hybrid DFT (HSE06) predicts that In on P's site in zinc-blende InP in F-43m (charge +2, spin 1, about C3v symmetry, nucleus: In with 4 P at 2.54 to 2.57 Å, 6.49 Å from the atom with the most spin, mean of 6 alike) (remark: the ground state is unsure; the isotropic part lacks core polarization) has a principal ¹¹⁵In hyperfine value (smallest in size) of 15.2 MHz, a principal ¹¹⁵In hyperfine value (middle in size) of 15.7 MHz and a principal ¹¹⁵In hyperfine value (largest in size) of 25.4 MHz.
hybrid DFT (HSE06) predicts that Mo on In's site next to interstitial F in bixbyite In2O3 in Ia-3 (charge 0, spin 1, on the In site with 6 O at a mean 2.19 Å, about C1 symmetry, nucleus: In with 6 O at 2.13 to 2.23 Å, 3.4 Å from the atom with the most spin) (remark: the isotropic part lacks core polarization) has a principal ¹¹⁵In hyperfine value (smallest in size) of 90.7 MHz, a principal ¹¹⁵In hyperfine value (middle in size) of 90.7 MHz and a principal ¹¹⁵In hyperfine value (largest in size) of 95.9 MHz.